Computed values

r2SCAN+rVV10 predicts that Hf0.5Zr0.5O2:(Y,H) in the polar Pca2₁ phase, 3.12% cation-site Y and 1.56% anion-site H (stress-free, one quasi-random Zr16Hf15YO63H cell) has an effective coordination number of O of 3.4, a mean bond length of O of 2.139 Å, an effective coordination number of H of 3.0 and a mean bond length of H of 2.144 Å.
r2SCAN+rVV10 predicts that antipolar orthorhombic (Pbca) Hf0.5Zr0.5O2 with Ba on 9.38% of the cation sites and compensating vacancies on 4.69% of the O sites (stress-free, one quasi-random Zr15Hf14Ba3O61 cell) has an effective coordination number of O of 3.1 and a mean bond length of O of 2.134 Å.
r2SCAN+rVV10 predicts that Hf0.5Zr0.5O2 with the monoclinic P21/c structure, Pb acceptors on 3.12% of the cation sublattice, O-site vacancies (1.56%) providing charge compensation (stress-free, one quasi-random Zr16Hf15PbO63 cell) has an effective coordination number of O of 3.4 and a mean bond length of O of 2.135 Å.
r2SCAN+rVV10 predicts that tetragonal (P42/nmc) Hf0.5Zr0.5O2 with Si on 3.12% of the cation sites (stress-free, one quasi-random Zr16Hf15SiO64 cell) has an effective coordination number of O of 3.2 and a mean bond length of O of 2.111 Å.
r2SCAN+rVV10 predicts that tetragonal (P42/nmc) ZrO2 co-doped with Al on 6.25% and Ga on 6.25% of the cation sites, with compensating vacancies on 3.12% of the O sites (stress-free, one quasi-random Zr28Al2Ga2O62 cell) (remark: the tetragonal cell is distorted, and is tetragonal only on average) has an effective coordination number of O of 3.2 and a mean bond length of O of 2.103 Å.
r2SCAN+rVV10 gives monoclinic (P21/c) ZrO2 with Al on 6.25% of the cation sites and Ta on 6.25% of the cation sites (clamped to the polar phase's (001) plane at -2% biaxial strain, in its own lowest orientation, one quasi-random Zr28Al2Ta2O64 cell) an effective coordination number of O of 3.3 and a mean bond length of O of 2.101 Å.
r2SCAN+rVV10 predicts that the polar Pca2₁ phase of Hf0.5Zr0.5O2 with 3.12 cat.% Mn and compensating vacancies on 1.56% of O sites (stress-free, one quasi-random Zr16Hf15MnO63 cell) has an effective coordination number of O of 3.4 and a mean bond length of O of 2.135 Å.
r2SCAN+rVV10 predicts that monoclinic (P21/c) Hf0.5Zr0.5O2 with Mg on 3.12% of the cation sites and compensating vacancies on 1.56% of the O sites (clamped to the polar phase's (111) plane at -1% biaxial strain, in its own lowest orientation, one quasi-random Zr16Hf15MgO63 cell) (remark: the monoclinic phase is strongly distorted) has an effective coordination number of O of 3.2 and a mean bond length of O of 2.123 Å.